Task: estimate the optB86b-vdW on r2SCAN geometries result for a Pd-for-Al substitution (Pd(Al)) in AlNi in Pm-3m (remark: not checked against measurements).
Answer: dissolution energy of Pd with elemental bulk Pd and Al as reference states 0.84 eV

Task: estimate the rev-vdW-DF2 on r2SCAN+rVV10 geometries result for one H2O molecule in a-Ga2O3 (guest in the most stable position of one cell, its centre 2.24 Å from the nearest atom of the empty glass, nearest guest–host pair H–O at 1.45 Å) (remark: not checked against measurements; a learned potential made the glass; bonds of the glass change; for the intact gas, which may also react with the glass; a lower site may be missing).
Answer: energy of solution from the gas phase (negative if energetically favourable) -0.13 eV

Q: What does r2SCAN give for a Zr-for-Ti substitution (Zr(Ti)) in Al3Ti in I4/mmm (remark: not checked against measurements)?
A: The dissolution energy of Zr with elemental bulk Zr and Ti as reference states is -0.07 eV.

Q: What does PBE0-D3(BJ) on r2SCAN+rVV10 geometries give for one NO molecule in amorphous Si42C10O64 cell representing H-free SiOC with 9 at.% C (guest in the most stable position of one cell, its centre 3.09 Å from the nearest atom of the empty glass, nearest guest–host pair N–O at 2.87 Å) (remark: not checked against measurements; the glass is a bond-switching model; the search can miss sites where the gas takes an electron or reacts)?
A: The energy of solution from the gas phase (negative if energetically favourable) is -0.30 eV.

Q: What does RPBE on r2SCAN geometries give for a Pd-for-Al substitution (Pd(Al)) in Al2Cu in I4/mcm (chemical potentials bounded by the elemental phases or spontaneous vacancy formation, competing compounds not considered) (remark: not checked against measurements)?
A: The solution energy of Pd under Cu-rich conditions, relative to bulk Pd is -0.75 eV and the solution energy of Pd under Al-rich conditions, relative to bulk Pd is -0.53 eV.

Q: What does r2SCAN+rVV10 on r2SCAN geometries give for an extra Mg atom in amorphous Si2N2O (charge 0, mean over cells' lowest sites) (remark: not checked against measurements; a learned potential made the glass; the guest binds to a flaw of the glass in some cells; the glass settled further in some cells)?
A: The incorporation energy with respect to bulk Mg is -1.11 eV and the solution energy referenced to the isolated Mg atom is -2.93 eV.

Q: What does r2SCAN give for a Mo-for-Ti substitution (Mo(Ti)) in AlCTi2 in P63/mmc (remark: not checked against measurements)?
A: The dissolution energy of Mo with elemental bulk Mo and Ti as reference states is 0.75 eV.

Task: estimate the PBEsol on r2SCAN geometries result for an interstitial Sr atom in organosilicate glass (SiCOH) with a single methyl group per Si (defect charge 0, energetically preferred site of each cell, arithmetic mean over cells) (remark: not checked against measurements; the glass is a bond-switching model).
Answer: incorporation energy with respect to bulk Sr 0.05 eV and solution energy referenced to the isolated Sr atom -1.76 eV

Q: What does PBEsol on r2SCAN geometries give for a Sn-for-Ta substitution (Sn(Ta)) in NTa2 in P-31m (remark: not checked against measurements)?
A: The dissolution energy of Sn with elemental bulk Sn and Ta as reference states is 3.59 eV.

Task: estimate the RPBE on rescaled r2SCAN geometries result for O at an interstitial site (O(i)) in Al2Au in Fm-3m (O absorbed from O2 gas into its preferred site, coordinated to 2 Al) (remark: not checked against measurements).
Answer: energy of solution ΔE_sol (ZPE not included) -1.39 eV and energy of solution corrected for zero-point vibrations using r2SCAN frequencies -1.36 eV

Task: estimate the PBEsol on r2SCAN geometries result for a Mo-for-Ru substitution (Mo(Ru)) in AlRu in Pm-3m (remark: not checked against measurements).
Answer: dissolution energy of Mo with elemental bulk Mo and Ru as reference states 1.23 eV

Q: What does optB86b-vdW on r2SCAN geometries give for an Al-for-Si substitution (Al(Si)) in Si2Ti in Fddd (remark: not checked against measurements)?
A: The dissolution energy of Al with elemental bulk Al and Si as reference states is 0.40 eV.

Q: What does optB86b-vdW on r2SCAN geometries give for a Sn-for-Si substitution (Sn(Si)) in CoSi2 in Fm-3m (chemical potentials bounded by the elemental phases or spontaneous vacancy formation, competing compounds not considered) (remark: not checked against measurements)?
A: The solution energy of Sn under Co-rich conditions, relative to bulk Sn is 0.98 eV and the solution energy of Sn under Si-rich conditions, relative to bulk Sn is 1.65 eV.

Q: What does r2SCAN+rVV10 on r2SCAN geometries give for an added In atom in a-SiBCN (8% H) (defect charge +1, E_F at mid-gap, mean over cells (lowest-energy site in each)) (remark: not checked against measurements; the glass is a bond-switching model; the guest binds to a flaw of the glass in some cells; the glass settled further in some cells)?
A: The incorporation energy with respect to bulk In is 0.28 eV and the solution energy referenced to the isolated In atom is -2.36 eV.

Q: What does PBE0-D3(BJ) on r2SCAN+rVV10 geometries give for one Cl2 molecule in OSG (SiCOH) with two methyl groups per three Si atoms (modeled as Si27C18O45H54) (guest in the most stable position of one cell, its centre 2.81 Å from the nearest atom of the empty glass, nearest guest–host pair Cl–O at 2.67 Å) (remark: not checked against measurements; the glass is a bond-switching model; for the intact gas, which may also react with the glass)?
A: The energy of solution from the gas phase (negative if energetically favourable) is -0.41 eV.

Task: estimate the PBE0-D3(BJ) on r2SCAN+rVV10 geometries result for one H2 molecule in amorphous MgSiO3 (at one cell's lowest site, centred 2.36 Å from the nearest atom of the undisturbed glass, closest contact H to O 2.32 Å) (remark: not checked against measurements; a learned potential made the glass).
Answer: energy of solution from the gas phase (negative if energetically favourable) -0.01 eV

Q: What does r2SCAN on r2SCAN+rVV10 geometries give for one H2 molecule in hydrogenated a-SiCN containing 21 atom % H (Si46N32C26H28 supercell) (most stable location in one simulation box, center-to-nearest-atom distance in undisturbed glass: 2.16 Å, shortest H···H contact: 2.15 Å) (remark: not checked against measurements; the glass is a bond-switching model; for the intact gas, which may also react with the glass)?
A: The energy of solution from the gas phase (negative if energetically favourable) is -0.06 eV.

Task: estimate the PBEsol on rescaled r2SCAN geometries result for F at an interstitial site (F(i)) in NTa in P-62m (energetically preferred site, F with 4 Ta and 6 N neighbors, referenced to F2 gas) (remark: not checked against measurements).
Answer: energy of solution ΔE_sol (ZPE not included) -0.78 eV and energy of solution corrected for zero-point vibrations using r2SCAN frequencies -0.72 eV

Task: estimate the PBEsol on r2SCAN geometries result for a single In interstitial in amorphous SiOₓ, x = 1.5 (defect charge 0, energetically preferred site of each cell, arithmetic mean over cells) (remark: not checked against measurements; the glass is a bond-switching model).
Answer: incorporation energy with respect to bulk In 1.75 eV and solution energy referenced to the isolated In atom -0.97 eV

Task: estimate the r2SCAN result for Ni on Si's site in MoSi2 in I4/mmm (remark: not checked against measurements; may not be converged with the cell's size).
Answer: dissolution energy of Ni with elemental bulk Ni and Si as reference states 1.62 eV

Task: estimate the r2SCAN result for Au on N's site in HfN in Fm-3m (rich limits set by the pure elements or spontaneous vacancies, ignoring other compounds) (remark: not checked against measurements).
Answer: solution energy of Au under Hf-rich conditions, relative to bulk Au 4.68 eV and solution energy of Au under N-rich conditions, relative to bulk Au 5.57 eV

Task: estimate the HSE06 on r2SCAN geometries result for iridium interstitial in methylated silica glass (SiCOH) with two methyls per three silicon atoms (defect charge +2, E_F at mid-gap, mean over cells (lowest-energy site in each)) (remark: not checked against measurements; the glass is a bond-switching model).
Answer: solution energy referenced to the isolated Ir atom 0.86 eV

Q: What does PBEsol on r2SCAN geometries give for an extra Ti atom in amorphous WSi2 (relaxed from the largest voids, mean over sites) (remark: not checked against measurements; a learned potential made the glass)?
A: The incorporation energy with respect to bulk Ti is -1.33 eV.

Q: What does r2SCAN give for an extra V atom in amorphous SiO2 (charge 0, mean over cells' lowest sites) (remark: not checked against measurements; a learned potential made the glass)?
A: The incorporation energy with respect to bulk V is 2.64 eV and the solution energy referenced to the isolated V atom is -2.01 eV.